strained W (glide −1%, normal +1%) / VASP (PBE) with frozen cores / unstable stacking energy γ_us 2.08 J/m² / tetragonal shear modulus C′ 156 GPa / Peierls–Nabarro stress 1.14 GPa